At the GGA-PBEsol level, a neutral vacancy on the F sublattice in perovskite potassium magnesium fluoride (35-atom cell, from the pure elements) shows a formation energy of 6.79 eV.
According to MACE-MPA-0+D3(BJ) (machine-learned potential), a neutral vacancy on the Te sublattice in ordered InTe0.25Se0.25S0.5 in P3m1 (32-atom cell, from the pure elements) has a formation energy of 1.26 eV.
At the GGA-PBEsol level, a neutral Ti vacancy (site 2 of 2) in HfTi4Se10 in P-3m1 (45-atom cell, from the pure elements) (remark: doubtful: it includes the strain energy of another functional's geometry) shows a formation energy of 5.83 eV.
At the GGA-PBEsol level, a neutral vacancy on the N sublattice (next to 3 Si) in HfSi5N8 in I-4 (28-atom cell, from the pure elements) (remark: doubtful) shows a formation energy of 4.94 eV.
According to PBE+D3(BJ), neutral Se on the Sn site in HfSnS2Se2 in Pm (24-atom cell, from the pure elements) has a formation energy of 1.34 eV.
At the GGA-PBEsol level, a neutral vacancy on the Ge sublattice (site 3 of 3) in ordered Si0.5Ge0.5 in Cm (32-atom cell, Ge-rich) shows a formation energy of 3.15 eV.
According to PBE+D3(BJ), a neutral F interstitial in Ga3AlN4 in P3m1 (32-atom cell, from the pure elements) (remark: doubtful: it includes the strain energy of another functional's geometry) has a formation energy of 0.14 eV.
At the PET-MAD-S 1.6 (machine-learned potential) level, a neutral vacancy on the Te sublattice in MoSeTe in P6_3mc (24-atom cell, from the pure elements) (remark: doubtful: it includes the strain energy of another functional's geometry) shows a formation energy of 2.20 eV.
At the revTPSS level, neutral Se on the Sn site in SnBiSbSe4 in R3m (28-atom cell, from the pure elements) (remark: doubtful: it includes the strain energy of another functional's geometry) shows a formation energy of 1.65 eV.
At the GGA-PBEsol level, a neutral vacancy on the Al sublattice (site 1 of 5) in InAl5P6 in P3m1 (48-atom cell, from the pure elements) (remark: doubtful) shows a formation energy of 4.59 eV.
At the GGA-PBEsol level, a neutral Pd vacancy (next to 12 Pd) in PtPd4 in R-3m (35-atom cell, Pd-rich) shows a formation energy of 1.44 eV.
According to r2SCAN meta-GGA, a neutral Mo vacancy in WMoN2 in P3m1 (36-atom cell, from the pure elements) has a formation energy of 1.31 eV.
At the MACE-MPA-0 (machine-learned potential) level, a neutral vacancy on the S sublattice (next to 4 Sc and 1 V) in ScVSi2S2 in P4mm (24-atom cell, from the pure elements) shows a formation energy of 2.69 eV.
At the PET-OMat-S (machine-learned potential) level, the neutral I self-interstitial in iron(III) iodide in P-31m (24-atom cell, Fe-rich) (remark: doubtful: it includes the strain energy of another functional's geometry) shows a formation energy of 1.91 eV.
According to LAK, a neutral Ta vacancy (site 2 of 4) in Ta5NbN6 in P-6 (36-atom cell, from the pure elements) (remark: doubtful: it includes the strain energy of another functional's geometry) has a formation energy of 3.25 eV.
At the PBE+D3(BJ) level, a neutral vacancy on the Cd sublattice in cubic spinel cadmium indate (28-atom cell, from the pure elements) shows a formation energy of 5.84 eV.